First-principles data

compound	symmetry	system	functional	lowest optical phonon frequency at Γ (imaginary shown as negative) [cm^-1]
Y2Fe5Ni5	Amm2	-	MACE-MPA-0 (machine-learned potential)	87.52
Sr2MnCoO6	P4/mmm	-	PET-OMat-S (machine-learned potential)	107.8
NaSrP	P-62m	+1% (0001) biaxial strain, out-of-plane dimension fixed	PBE	83.29
α-cristobalite germania	P4_12_12	+2.4% (001) biaxial strain, out-of-plane dimension fixed	PET-OMat-S (machine-learned potential)	53.35
SnGeSe4	P-3m1	-	PBE+D3(BJ)	31.49
TaMo2WAs6	Cm	-	PET-MAD-S 1.6 (machine-learned potential)	84.90
tetragonal BaTiO3	P4mm	+0.75% biaxial strain in the (001) plane	PET-OMAD-S (machine-learned potential)	-173.3
CuPt-ordered InGaP2	R3m	-	PBE	65.08
InGa5P6	P3m1	-	PBEsol	40.57
BAs (boron arsenide)	P6_3/mmc	-	LDA	30.27
BaSrHf2O6	P4/mmm	-	SevenNet-0 (machine-learned potential)	32.82
GaIn2BBi4	P3m1	-	PET-OMat-S (machine-learned potential)	16.60